First-principles data

When Ce-substituted HfO2 (monoclinic, P21/c) with a Ce cation fraction of 9.38% (cell and ions relaxed to zero stress, single Hf29Ce3O64 SQS cell) is calculated with HSE06 on r²SCAN+rVV10 geometries (remark: not checked against measurements), the E_HOMO − E_HOMO(polar Pca2_1 phase), anion-aligned is 0.01 eV and the conduction-band-minimum shift from the polar Pca21 phase's value, anion-aligned is 0.11 eV.
When the reaction CHNC* → CH* + CN* on Mo(111) is calculated with r²SCAN+rVV10//rev-vdW-DF2 (remark: the same calculation in rev-vdW-DF2 missed its lab check), the activation energy (Ea) relative to the adsorbed reactant state is 0.63 eV.
When the gas-phase dissociation MnOF⁺ → MnF + O⁺ is calculated with ωB97M-V//ωB97X-D3(BJ) (remark: not checked against measurements; unsure, as CCSD(T) disagrees; spin-contaminated), the 0 K dissociation energy is 7.43 eV.
We ran RPBE//r²SCAN+rVV10 on the etch step (*Si)(*SiH)2SiF + H2O(g) → (*Si)(*SiH)SiF(OH) + *SiH2 (H2O breaking the Si-Si chain bond) on Si(110), with one H on each top Si atom (1.25 nm² cell) (remark: r2SCAN+rVV10 missed its lab check on barriers) and found that its activation barrier relative to the adsorbed reactants is 2.21 eV, its transition-state energy relative to the separated reactants is 2.21 eV and its backward activation energy Ea,b is 1.52 eV.
We ran r²SCAN on r²SCAN+rVV10 geometries on a surface O atom (bonded to Si, and to Al of the adsorbate; 0.6 Å below the adsorbate-free surface's top heavy atom; one of 2 alike) beside the adsorbed product of the step O-H* + O-AlMeCl* → (O)2AlCl* + CH4 (earlier: AlMe2Cl monomer binds at O-H and loses Me as CH4) on amorphous SiO2 with 4.1 OH per nm² (coverage 0.69 per nm²) (remark: one small patch, and a learned potential made the glass; the surface is metastable, as it has a lower form; the product may have lower forms) and found that its initial-state Bader charge of O (no core hole) is -1.61 e, its O Bader charge (core-hole state, incl. hole charge) is -0.88 e and its range of initial-state O 1s core-level shifts among like atoms (max − min) is 0.18 eV.
When monoclinic HfO2, space group P21/c, doped with calcium (3.12% of cation sites) and containing 1.56% compensating oxygen vacancies (cell and ions relaxed to zero stress, single Hf31CaO63 SQS cell) is calculated with r²SCAN+rVV10, the mean strain-clamped static permittivity, electronic plus ionic is 17.1, the lowest principal static dielectric constant at constant strain is 14.2, the ε2^S (static, ε1^S ≤ ε2^S ≤ ε3^S, principal values) is 17.9 and the largest principal static dielectric constant at fixed strain is 19.2.
We ran r²SCAN+rVV10 on an inhibitor layer of HCOOH (bound by HCOOH → CHO2* + ½ H2) on pristine TiN(100) (1.78 nm² slab cell, inhibitor loading 0.6 molecules/nm²) (remark: its electronic state is in doubt) and found that its mean d_O-Ti at the adsorbate-surface interface is 2.10 Å, its mean Bader charge of the largest adsorbed fragment of a molecule is -0.77 e and its change in the cell's dipole moment from the uninhibited surface (positive if its positive end points outward) is -0.18 e Å.
When the reaction O-[C3H7Cl2Si]* + HfCp(NMe2)3 → O-Hf(C5H5)(NMe2)2* + [C3H7Cl2Si]NMe2 (HfCp(NMe2)3 = (cyclopentadienyl)tris(dimethylamido)hafnium) at a full inhibitor layer of trichloro(propyl)silane (bound by Si(nPr)Cl3 + H* → SiC3H7Cl2* + HCl; 2.5 per nm²) on amorphous HfO2 film surface with an areal OH density of 6.7/nm² (lateral cell area 1.19 nm², under 10 Pa of gas) is calculated with transition-state theory on optB88-vdW//r²SCAN+rVV10 (remark: not checked against measurements; from a constrained structure, not a true saddle; one patch of a glass that a learned potential made; with estimated vibrations), the log10(k/s⁻¹) from the adsorbed state at 250 °C is -25.9.
We ran HSE06-D3(BJ)//r²SCAN+rVV10 on the reaction GaCl* + F* + HCl(g) → GaCl2* + HF(g) at the added Ga atom (originally bonded to 6 F) on GaF3(01-12) carrying one additional GaF3 formula unit (2.01 nm² surface cell) (remark: not checked against measurements) and found that its reaction energy of ligand uptake is -0.26 eV.
We ran B2GP-PLYP-D3(BJ)//ωB97X-D3(BJ) on the gas-phase dissociative electron attachment e⁻ + W(tBu)Cl5 → WCl5⁻ + tBu (remark: not checked against measurements) and found that its thermochemical threshold at 0 K is -2.39 eV.
We ran r²SCAN+rVV10//rev-vdW-DF2 on SiHI2 adsorbed on the Si-terminated HfSi(210) surface (b < c < a) (remark: the same calculation in rev-vdW-DF2 missed its lab check; an adsorbate has partly split) and found that its formation energy w.r.t. HI(g) + SiH4(g) + H2(g) is -3.59 eV.
When a Si dangling bond (backed by two Si and one O) near the interface of HfO2/SiO2 on Si(001) (0.6 Å into the Si from interface 1, the upper (001) face of Si against SiO2, total charge 0, reaction: Si• + NH3 → Si-NH2 + H) is calculated with HSE06 hybrid DFT (remark: one path at one site in one model; the bonds that change differ from those named; the released atom ends up bonded, not free; may include a change elsewhere in the stack; the products have a lower arrangement; not checked against measurements), the EFS − E(DB⁰) − E(NH3, gas) is -0.17 eV.